First-principles data

## lanthanum aluminum gallium oxide (La4AlGa3O12) [P-1, triclinic]
DFT (PBEsol) results
compression modulus: 175 GPa

## lutetium copper strontium selenide (LuCuSrSe3) [Cmcm, orthorhombic]
HISS results
calculated energy gap: 2.33 eV